| compound | case | method | remark | log10 of the high-pressure-limit rate constant (cm³ molecule⁻¹ s⁻¹) at 100 °C | log10 of the high-pressure-limit rate constant (cm³ molecule⁻¹ s⁻¹) at 200 °C | log10 of the high-pressure-limit rate constant (cm³ molecule⁻¹ s⁻¹) at 300 °C | log10 of the high-pressure-limit rate constant (cm³ molecule⁻¹ s⁻¹) at 400 °C |
|---|---|---|---|---|---|---|---|
| the gas-phase protolysis NbF5 + CH3C(O)OH → Nb(CH3C(O)O)F4 + HF | - | transition-state theory with Eckart tunneling on r2SCAN-D4//ωB97X-D3(BJ) | the same calculation in ωB97M-V missed its lab check on rates; overstated, as the saddle lies below the reactants | -13.6 | -13.8 | -14.0 | -14.0 |
| the gas-phase protolysis Ni(dmap)2 + N2H4 → Ni(NH2NH)(dmap) + Hdmap | Hdmap: 1-dimethylamino-2-propanol, dmap: 1-dimethylamino-2-propoxide | transition-state theory with Eckart tunneling on r2SCAN-D4//ωB97X-D3(BJ) | the same calculation in ωB97M-V missed its lab check on rates; spin-contaminated; part of the path wasn't followed, so the barrier may be higher | -22.5 | -20.8 | -19.6 | -18.8 |
| gas-phase reaction MoH2Cp2 + Si(OCH3)(OSiH3)3 → MoH2(CH3O)Cp + Si(OSiH3)3(cyclo[CHCHCHCHCH]) | second reactant: a molecular model of a methoxy group; surface modeled: silica | transition-state theory with Eckart tunneling on r2SCAN-D4//ωB97X-D3(BJ) | not checked against measurements | -45.8 | -39.9 | -36.0 | -33.2 |
| gas-phase protolytic release of MeCpH from (MeCp)Rh(chd) by CH3CH2OH, leaving Rh(CH3CH2O)(chd) | MeCpH: 1-methylcyclopentadiene, chd: 1,3-cyclohexadiene | transition-state theory with Eckart tunneling on r2SCAN-D4//ωB97X-D3(BJ) | the same calculation in ωB97M-V missed its lab check on rates | -30.1 | -26.6 | -24.6 | -23.2 |
| NbH2Cl3 + H2 → NbH3Cl2 + HCl (gas-phase protonolysis) | - | transition-state theory with Eckart tunneling on CCSD(T)//ωB97X-D3(BJ) | the same calculation in ωB97M-V missed its lab check on rates; its basis overbinds saddles with such heavy atoms, so the barrier is probably too low | -29.2 | -25.6 | -23.3 | -21.6 |
| gas-phase formation of NiClI and SiH2ClI from NiCl2 and SiH2I2 via ligand exchange | - | transition-state theory with Eckart tunneling on PW6B95-D3(BJ)//ωB97X-D3(BJ) | not checked against measurements | -13.4 | -13.5 | -13.6 | -13.6 |
| gas-phase protolysis Ti(CH3)2Cp2 + HCOOH → Ti(HCOO)(CH3)Cp2 + CH4 | - | transition-state theory with Eckart tunneling on ωB97M-V//ωB97X-D3(BJ) | this method missed its lab check on rates | -20.7 | -19.6 | -18.8 | -18.2 |
| gas-phase ligand exchange Ti(N(CH3)2)2Cl2 + Al(CH3)3 → Ti(N(CH3)2)2(CH3)Cl + Al(CH3)2Cl | - | transition-state theory with Eckart tunneling on ωB97M-V//ωB97X-D3(BJ) | not checked against measurements; overstated, as the saddle lies below the reactants | -14.1 | -14.5 | -14.7 | -14.8 |
| protolytic cleavage of a ligand from HfI4 by CH3CH(CH3)OH yielding Hf(CH3CH(CH3)O)I3 and HI in the gas phase | - | transition-state theory with Eckart tunneling on ωB97M-V//ωB97X-D3(BJ) | this method missed its lab check on rates | -13.9 | -14.1 | -14.2 | -14.3 |
| gas-phase oxygen atom transfer reaction CoCl2 + N2O → CoOCl2 + N2 | - | transition-state theory with Eckart tunneling on PBE0-D3(BJ)//ωB97X-D3(BJ) | the same calculation in ωB97M-V missed its lab check on rates; a far lower saddle may exist | -32.7 | -28.2 | -25.3 | -23.1 |
| gas-phase abstraction Cu(hfac)(cod) + H → Cu(cyclo[CH2CH2CHCHCH2CHCHCH])(hfac) + H2 | cod: 1,5-cyclooctadiene, hfac: hexafluoroacetylacetonate | transition-state theory with Eckart tunneling on r2SCAN-D4//ωB97X-D3(BJ) | not checked against measurements | -9.2 | -9.4 | -9.6 | -9.7 |
| gas-phase silylation Sc(Me-amd)Cp2 + Si2H6 → Sc(SiH3)Cp2 + SiH3N(C(CH3)(NCH3))(CH3) | Me-amd: N,N'-dimethylacetamidinate | transition-state theory with Eckart tunneling on PW6B95-D3(BJ)//ωB97X-D3(BJ) | not checked against measurements; part of the path wasn't followed, so the barrier may be higher | -27.3 | -25.0 | -23.6 | -22.6 |